{"compound": "ordered PdSnTe3.5Se0.5", "space_group": "P1", "method": "r²SCAN", "remark": "doubtful: it includes the strain energy of another functional's geometry", "ΔH_mix relative to PdSnSe4 (P21/c) and PdSnTe4 (P21/c) [meV atom⁻¹]": 4.429}
{"compound": "ordered PdSnTe2.5Se1.5", "space_group": "P1", "method": "r²SCAN", "remark": "doubtful: it includes the strain energy of another functional's geometry", "ΔH_mix relative to PdSnSe4 (P21/c) and PdSnTe4 (P21/c) [meV atom⁻¹]": 14.81}